Within DFT-r2SCAN, B on Si's site with added H near the interface of nitrided SiO2 on 4H-SiC(11-20) (distance 1.9 Å from interface 1 into 4H-SiC) (remark: one site in one model; one charge is only metastable; its depth differs with its charge; the same calculation in HSE06 missed its lab check) is found to have a transition level above valence band of 4H-SiC (0/-2) of 3.19 eV and a transition level above valence band of 4H-SiC (-1/-2) of 3.23 eV.